According to r2SCAN+rVV10, an inhibitor layer of acetic acid (bound by AcOH + OH* → C2H3O2* + H2O) on disordered RuO2 layer on Ru(0001), with 3.8 OH per nm² (a model of ruthenium's native oxide) (1.57 nm² cell, 0.6 molecules per nm²) (remark: one patch of a glass that a learned potential made; sensitive to the site) has a mean oxygen-ruthenium bond length to the surface of 2.06 Å, a Bader charge of the largest adsorbed moiety of a molecule, averaged over the molecules of -0.48 e and a Δμ$_{z}$ of the cell relative to the uninhibited surface, with z along the outward normal and positive meaning positive end outward of 0.24 e Å. According to r2SCAN+rVV10, a full inhibitor layer of isopropanol (bound by iPrOH → C3H7O* + ½ H2) on Ru(0001) (clean surface) (in-plane cell area 1.57 nm², areal density of 3.8 molecules/nm²) has a mean oxygen-ruthenium bond length to the surface of 2.17 Å, a Bader charge of the largest adsorbed moiety of a molecule, averaged over the molecules of -0.55 e and a Δμ$_{z}$ of the cell relative to the uninhibited surface, with z along the outward normal and positive meaning positive end outward of 1.73 e Å.